Task: estimate the LAK with a full core hole on r2SCAN geometries result for an O atom (neighbours Ga at 1.84 Å (which has 4 O), Zn at 1.89 Å (4 O), In at 2.20 Å (5 O)) in reduced-density amorphous InGaZnO4 (ρ = 5.24 g cm⁻³) (defect-free, quenched sample 4, 1 eV broadening, energy scale calibrated to ZnO's measured peak) (remark: such values missed their lab check; a learned potential made the glass).
Answer: O K-edge XANES onset energy at σ = 0.25 Mb 531.54 eV, spectral centroid E_c of the oxygen K-edge absorption in the range 528 to 548 eV 538.28 eV, O K-edge NEXAFS peak position (1st of 3) 534.9 eV, O K-edge XAS peak position (peak 2 of 3) 537.1 eV and energy of the 3rd of 3 peaks in the O K-edge XAS spectrum 540.9 eV